DFT results

BaPdRuGe2 (I-4m2)
functional: LDA
ΔEf: -0.60 eV/atom